Simulation summary

CdSnZn₂Te₄ (I-4)
functional: r²SCAN
formation enthalpy: -0.4 eV per atom

WRu₁₂ (Im-3), Au substitutional on Ru (Au_Ru), substituted fraction x = 1/24
functional: r²SCAN
N(E) within ~0.4 eV of EF: 1.051 states/eV per atom

NaAlSi (P4/nmm), Ge substitutional on Si (Ge_Si), substituted fraction x = 1/8
functional: r²SCAN
cell parameter a: 4.112 Å
cell length c: 7.306 Å
average distance from the impurity site to the 4 nearest atoms: 2.598 Å
ΔV_atom/V_atom: 0.286 %

MgNi₃F₈ (R-3m)
functional: rev-vdW-DF2
maximum local spin moment: 1.666 μB

scheelite-type lutetium orthovanadate
functional: GGA-PBEsol
hole eff. mass (directional harmonic avg.): 1.998 m₀

Ca3MgSO3 (Amm2)
functional: mTASK
remark: doubtful
effective mass of electrons: 0.60 m₀

La₃YIn₄ (P4/mmm), Cd substitutional on In (Cd_In) (8-fold site), substituted fraction x = 1/16
functional: r²SCAN
N(E) within ~0.4 eV of EF: 0.633 states/eV per atom

BaSF (C2/m), La substituting for Ba, 1 in 8
functional: PBEsol+D3
calculated energy separation between the highest filled and lowest empty states: 0.583 eV

InNiGe (F-43m)
functional: r²SCAN
formation enthalpy: -0.1 eV per atom

Ti₃Cr₃CN₅ (P3m1), B substitutional on N (B_N) (site 1 of 5), substituted fraction x = 1/20
functional: r2SCAN+rVV10
remark: not the ground state
substitutional energy: 2.8 eV

Ta₂MnFe (Fm-3m), (110) surface plane, 6.4 Å thin film
functional: r²SCAN
WF: 4.7 eV

Pt₂CuAl (P4/mmm), Sb substitutional on Cu (Sb_Cu), substituted fraction x = 1/8
functional: OFR2
N(E) within ~0.4 eV of EF: 0.284 states/eV per atom